First-principles data

PtHfS<sub>4</sub> [P-3m1, trigonal] / r2SCAN+rVV10 / modulus of rigidity (G): 31 GPa / Young modulus: 76 GPa
(510) Li<sub>6</sub>Sn<sub>4</sub>S<sub>5</sub> surface [C2/m, monoclinic] / r2SCAN+rVV10 / valence band maximum below the vacuum level: 4.41 eV
Ga3In2O9Sm [P6_3cm] / r²SCAN / cell volume per atom: 11.9 Å^3/atom
SrThV<sub>2</sub>O<sub>8</sub> [Pc, monoclinic] / r²SCAN / modulus of rigidity (G): 42 GPa / Young modulus: 108 GPa
MnBe [Pm-3m, cubic] / GGA-PBEsol / modulus of rigidity (G): 100 GPa / Young modulus: 250 GPa
(01-15) Cs<sub>2</sub>BaW<sub>2</sub>O<sub>8</sub> surface [R-3m, rhombohedral] / r²SCAN / E<sub>surf</sub>: 0.29 J/m²
GeSi<sub>2</sub>O<sub>6</sub> [P2<sub>1</sub>2<sub>1</sub>2<sub>1</sub>, orthorhombic] / r²SCAN / ρ<sub>calc</sub>: 2.73 g/cc / decomposition energy (negative if stable): 47 meV atom⁻¹ / cohesive energy: 5.94 eV/atom
Ta<sub>5</sub>S<sub>8</sub> [P6<sub>3</sub>/mmc, hexagonal] / r²SCAN / modulus of rigidity (G): 72 GPa / Young modulus: 175 GPa